Simulation summary

a free-standing (001) film of 8 cation layers cut from polar orthorhombic (Pca21) ZrO2, polar axis c, with 1 × (F⁻ added on the positive face and O replaced by F on the negative face) per 27 Å² cell by r²SCAN+rVV10 (remark: not checked against measurements) -> effective coordination number (ECN) in cation layer 7, counting from the positively polarised face 6.6, effective coordination number (ECN) in cation layer 8, counting from the positively polarised face 5.7
Pca2_1 Hf₀.₅Zr₀.₅O₂ (011) slab in vacuum (8 cation layers), [001] polar axis, Hf and Zr on alternating atomic planes, NH₃ adsorbed on both surfaces at 3 per 37 Å² each by r²SCAN+rVV10 (remark: not checked against measurements) -> effective coordination number (ECN) in cation layer 7, counting from the positively polarised face 6.6, effective coordination number (ECN) in cation layer 8, counting from the positively polarised face 6.7